1. indium gallium oxide (amorphous, 1 In per 5 Ga), In atom (neighbours O at 2.08, 2.10, 2.11, 2.23, 2.24 and 2.33 Å; nearest metal Ga at 2.96 Å; 3.99 Å from the defect) at an O vacancy holding one H (charge 0; as H on metal; the missing O was bonded to 3 Ga; nearest metals Ga at 1.6 Å, Ga at 1.9 Å, Ga at 2.3 Å, Ga at 3.4 Å and Ga at 3.6 Å): HSE06 on r2SCAN geometries (remark: a learned potential made the glass; this form is never the stable one in HSE06) net s spin on the atom (in its PAW sphere) 0.001 electrons, net p spin on the atom (in its PAW sphere) 0.000 electrons, net d spin on the atom (in its PAW sphere) 0.000 electrons
2. cleavage of SiH2N(CH3)2* into N(CH3)2* and SiH2* on δ-Ni2Si(100) terminated by Ni (axis convention b < a < c): optB88-vdW//rev-vdW-DF2 (remark: the same calculation in rev-vdW-DF2 missed its lab check) activation barrier from the adsorbed reactant 1.20 eV
3. clean W(110), reaction Hf(OtBu)4 → C16H35HfO4* + H* (by C-H scission; Hf(OtBu)4 = tetrakis(tert-butoxo)hafnium) at a full inhibitor layer of acetylacetone (enol) (bound by Hacac → C5H7O2* + ½ H2; 2.7 per nm²), in-plane cell area 1.48 nm², pressure of the gas 10 Pa: transition-state theory on optB88-vdW//r2SCAN+rVV10 (remark: not checked against measurements; assumes that the H is carried off; with estimated vibrations) log10 of the net rate per site in s⁻¹, ignoring competing reactions (150 °C) -25.4, log10 of the net rate per site in s⁻¹, ignoring competing reactions (250 °C) -22.0, log10 of the net rate per site in s⁻¹, ignoring competing reactions (350 °C) -19.7
4. gas-phase dissociative ionization e⁻ + Ni(CO)2(py) → Ni(CO)2 + pyridine⁺ + 2 e⁻, py: pyridine: B2GP-PLYP-D3(BJ)//ωB97X-D3(BJ) (remark: not checked against measurements) thermochemical threshold energy at 0 K 10.58 eV
5. gaseous BMe2(NiPr2): PBE0-D3(BJ) B-C distance (centre to ligand) 1.591 Å, B-N distance (centre to ligand) 1.407 Å, intrinsic atomic orbital charge on the central B 0.30 e, Bader charge on the central B 2.05 e
6. indium gallium oxide (amorphous, 3 In per 1 Ga), O atom (bonded to 2 In and 1 Ga; to 3 In and 1 Ga without the defect; 1.84 Å from the defect) at interstitial H (charge +1; as a hydroxyl; nearest metals In at 2.4 Å, Ga at 2.7 Å, In at 2.7 Å, In at 2.8 Å and In at 2.9 Å): DFT (r2SCAN) (remark: such values missed their lab check; a learned potential made the glass) quadrupole coupling C_Q of ¹⁷O -3.72 MHz, field-gradient asymmetry η 0.77
7. GaInO4Zn in P2/m, No. 10, O_i-Al_Ga complex, Ga and Zn ordered in rows, charge +2, atom: Al with 5 O at 1.77 to 1.99 Å, part of the defect: HSE06 ΔSCF on r2SCAN geometries (remark: such values missed their lab check, which had only other elements) core-level Al 2p binding-energy shift (relative to Al on Ga's site at charge 0) 1.21 eV
8. SrAu2Al2 in P4/nmm, r2SCAN structure: LAK mean Fermi velocity 7.18 ×10⁵ m/s
9. missing O atom with Cl added, near the boundary of amorphous HfO2 on amorphous InGaZn4O7, distance from interface 1 into the amorphous InGaZn4O7: 0.6 Å: DFT (r2SCAN) (remark: one site in one model; not checked against measurements) binding energy (positive if bound) relative to a free Cl atom (charge +1 before and after) 4.08 eV
10. gaseous Ta(tBu)Cl4, name: (tert-butyl)tetrachlorotantalum: r2SCAN-D4//ωB97X-D3(BJ) (remark: not checked against measurements) vertical ionization energy 9.58 eV, adiabatic ionization energy 7.88 eV, vertical electron affinity 1.73 eV, adiabatic electron affinity 2.02 eV, anion vertical detachment energy 2.24 eV
11. non-crystalline In–Ga–Zn oxide with [In]:[Ga]:[Zn] = 1:2:1, O atom (neighbours Ga at 1.81 Å (which has 4 O), Ga at 1.92 Å (5 O), In at 2.19 Å (6 O); 1.67 Å from the defect) at an O vacancy (charge +2; the missing O was bonded to 3 Ga; nearest metals Ga at 2.0 Å, Ga at 2.1 Å, Ga at 2.2 Å, Zn at 2.7 Å and Zn at 3.1 Å): LAK on r2SCAN geometries (remark: such values missed their lab check; a learned potential made the glass) quadrupole coupling C_Q of ¹⁷O 5.38 MHz, field-gradient asymmetry η 0.26
12. OH-terminated amorphous SiO2 (4.1 OH nm⁻²), reaction C4H12NOSi* + H* → C4H13NOSi at a full inhibitor layer of bis(dimethylamino)dimethylsilane (bound by SiMe2(NMe2)2 + H* → SiC4H12N* + C2H7N; 2.1 per nm²), supercell area of 1.45 nm²: r2SCAN+rVV10 (remark: this method missed its lab check on layers' densities and losses; one patch of a glass that a learned potential made; the adsorbed product is no minimum; the slab has a lower form) reaction energy (to the adsorbed products) 1.81 eV, desorption energy of the gaseous product 0.62 eV
13. diamond cubic Si in Fd-3m, C on Si's site next to interstitial H, net spin 0 μB at charge +1 and 1 μB at charge 0: HISS (remark: such barriers missed their lab check, and real ones can be far lower) classical capture barrier from the configuration-coordinate curves (hole capture at charge 0) 0.07 eV, Marcus capture barrier (hole capture at charge 0) 0.13 eV
14. ordered Ga0.125Al0.875N in Cm, No. 8, B_N defect, ordered alloy, Wyckoff position 4b coordinated by 3 Al and 1 Ga atoms at 1.90 Å on average: hybrid DFT (HSE06) (remark: this charge state isn't settled) distance from the B atom to its nearest neighbour, Ga (charge 0) 1.98 Å, displacement of the B atom from the lattice site (charge 0) 0.09 Å, distance from the B atom to its nearest neighbour, Ga (charge -1) 1.95 Å, displacement of the B atom from the lattice site (charge -1) 0.06 Å, distance from the B atom to its nearest neighbour, Ga (charge -2) 1.91 Å, displacement of the B atom from the lattice site (charge -2) 0.08 Å
15. AsGa, Sb_Ga defect, 1e20 neutral defects per cm³ at 300 K, in the relaxation time approximation: r2SCAN + T-matrix and Boltzmann transport (remark: this method missed its lab check; rough, as its electronic state depends on the k-points) phonon frequency (below which 50% of the heat is carried) 2.6 THz, phonon mean free path (below which 50% of the heat is carried) 61 nm
16. electron-impact fragmentation of MoO(OH)2 gas into the positive ion MoO(OH)⁺ and the negative ion OH⁻: ωB97M-V//ωB97X-D3(BJ) (remark: not checked against measurements; a ground state's spin is unsure) thermochemical threshold energy at 0 K 10.55 eV
17. gas-phase ligand-exchange reaction TaF5 + Zn(C2H5)2 → Ta(C2H5)F4 + Zn(C2H5)F: CCSD(T)//ωB97X-D3(BJ) (remark: not checked against measurements) reaction enthalpy at 298 K 48.7 kJ/mol
18. clean Co(0001), tetrakis(dimethylamido)hafnium adsorbed on a full inhibitor layer of acetic acid (bound by AcOH → C2H3O2* + ½ H2; 6.8 per nm²), in-plane cell area 1.47 nm², pressure of the gas 10 Pa: transition-state theory on optB88-vdW//r2SCAN+rVV10 (remark: not checked against measurements; with estimated vibrations) log10 of the equilibrium fractional coverage by the intact molecule, ignoring reactions (250 °C) -8.2
19. a-Al2O3 substrate with 7.2 OH per nm² after the Ru(PhEt)(Et-chd) precursor has reacted with a surface O-H group to give bound O-Ru(PhEt)(Et-chd·H), reaction Ru(PhEt)(Et-chd·H)* + H2 → Ru(Et-chd·H)(H2)* + PhEt (with further changes of bonds), supercell area of 1.11 nm²: optB88-vdW//r2SCAN+rVV10 (remark: not checked against measurements; one patch of a glass that a learned potential made; other bonds change too; the slab has a lower form) reaction energy (from the separated reactants to the separated products) 0.21 eV
20. P42/nmc tetragonal HfO2, Co on 3.12% of cation sites, compensating O vacancies on 1.56% of O sites, fully relaxed, single Hf31CoO63 SQS: r2SCAN+rVV10 (remark: the cell is held, and may deform if free) effective polar phonon frequency 145 cm-1
21. Al2Cu in I4/mcm, No. 140, I_i migration, I kicks out Al and occupies its site en route, parallel to [001], the direction of fastest transport, in 1 bar HI + 1 bar H2, dilute-solution approximation, ignoring compound precipitation: RPBE + harmonic transition-state theory on rescaled r2SCAN geometries and vibrations (remark: not checked against measurements; the small cell strains the interstitial, raising its energy; the small cell strains the saddle, raising its energy; the whole cell distorts at a saddle, so it may depend much on the cell's size; one saddle of the network is mostly a move of host atoms, with an assumed prefactor) log10 of the permeability in atoms/(m s) (100 °C) -46.7, log10 of the permeability in atoms/(m s) (400 °C) -18.2, log10 of the permeability in atoms/(m s) (800 °C) -4.9
22. β-ZrF4(100), reaction Zr(C2H5)* + F* + Zn(C2H5)2(g) → Zr(C2H5)2* + ZnF(C2H5)(g) at a top Zr atom (originally bonded to 6 F), 1.54 nm² cell: ωB97M-V//r2SCAN+rVV10 (remark: not checked against measurements) reaction energy of the ligand's uptake 1.45 eV
23. MoN in Pnma, No. 62, Cu_Mo defect: PBEsol on r2SCAN geometries (remark: not checked against measurements; the perfect host can distort, which makes this less sure) solution energy (against bulk Cu and bulk Mo) 2.08 eV
24. CHCHC(ads) on RuAl(100) with Al termination: rev-vdW-DF2 (remark: this method missed its lab check) formation energy (against CH4(g) and H2(g)) 4.24 eV